DFT results

VHf4TaC6 (P1), neutral V-on-Hf antisite (site 3 of 4), 36-atom cell, from the pure elements / HSE06 (remark: doubtful: it includes the strain energy of another functional's geometry) / defect formation energy 1.98 eV
cubic Laves phase ZrCr2, neutral point defect Vac_Cr, supercell size: 24 atoms, chemical potential limit: Cr-rich / PBEsol / defect formation energy 3.53 eV